Calculated properties

At the rev-vdW-DF2 level, a single Mg-for-Si substitution in the terminating Co/Si plane of CoSi(100) (remark: this method missed its lab check on pure metals; the clean slab may be magnetic) shows a formation energy of substitutional Mg on the Si site (referenced to the elemental solids) of 0.71 eV.
According to HSE06, a V_Al center in wurtzite AlN [P6₃mc] (charge -2, spin 1/2, about Cs symmetry, nucleus: Al with 4 N at 1.87 to 1.90 Å, 1.87 Å from the atom with the most spin, mean of 2 alike) (remark: the isotropic part lacks core polarization) has an isotropic hyperfine parameter a for ²⁷Al of -29.3 MHz and a ²⁷Al dipolar hyperfine coupling b (A∥ = a_iso + 2b) of 1.19 MHz.